First-principles data

rhombohedral PdSnS2 (R-3m) was studied in PET-OMAD-S (machine-learned potential), where its shear modulus (Hill average) equals 34.92 GPa, its Young's modulus (Hill average) equals 93.56 GPa, its elastic constant C11 equals 140.7 GPa, its elastic constant C12 equals 77.01 GPa, its elastic constant C13 equals 78.74 GPa and its elastic constant C33 equals 124.8 GPa.
Within PBEsol, monoclinic K3Bi3TeS2Se3 (Cm) is found to have a mean electron effective mass of 0.18 m_e.
Within MN12-SX, Ir2PdGa3 (P4/mmm) is found to have a density of states within about 0.2 eV of the Fermi level of 0.178 states/eV per atom.
rhombohedral CaIn2TiO6 (R3) (under 3 GPa pressure) was studied in r²SCAN, where its lowest optical phonon at the zone centre (negative if imaginary) equals 131.9 cm⁻¹, its mean electronic relative permittivity equals 4.528, its long-wavelength refractive index (mean over directions) equals 2.128 and its birefringence (extraordinary less ordinary index) equals -0.081.
Within PET-MAD-S 1.6+D3(BJ) (machine-learned potential), monoclinic AlSiS3 (C2/m) (remark: doubtful: it relaxed to a cell whose proportions differ from the given one's by over 8%) is found to have a shear modulus (Hill average) of 22.80 GPa, a Young's modulus (Hill average) of 56.04 GPa, a highest zone-centre vibration of the computed cell of 584.1 cm⁻¹ and a Poisson's ratio (Hill average) of 0.229.
Within PET-OMat-S (machine-learned potential), Au4CuIn (C2/m) is found to have a volume of 18 Å³/atom.
orthorhombic RhPt2Zn (Cmmm) ((001) in-plane biaxial strain of -3%) was studied in PET-OMat-S (machine-learned potential), where its energy relative to the unstrained cell equals 31.99 meV/atom and its mean in-plane stress, positive in tension equals -11.58 GPa.
Within LDA (VWN), trigonal MoPt2Au2 (P-3m1) is found to have a density of states within about 0.2 eV of the Fermi level of 0.881 states/eV per atom.
Within MACE-MPA-0 (machine-learned potential), orthorhombic LaZr3 (Cmmm) is found to have a lowest optical phonon at the zone centre (negative if imaginary) of 22.03 cm⁻¹.
monoclinic Mg2ZnCdSe4 (Cm) was studied in HISS, where its mean electron effective mass equals 0.18 m_e.
cubic MgLu3O (Pm-3m) ((111) in-plane biaxial strain of +2%) was studied in r²SCAN, where its lattice constant a equals 4.736 Å, its density equals 8.839 g/cm³, its mean distance to the nearest neighbour equals 2.558 Å, its shortest distance from Lu to its first shell of neighbours equals 2.368 Å, its longest distance from Lu to its first shell of neighbours equals 2.368 Å and its strain normal to the (111) plane equals -0.880 %.
Within HSE06, rhombohedral In3GaAsBi3 (R3m) is found to have a calculated band gap of 0.0 eV.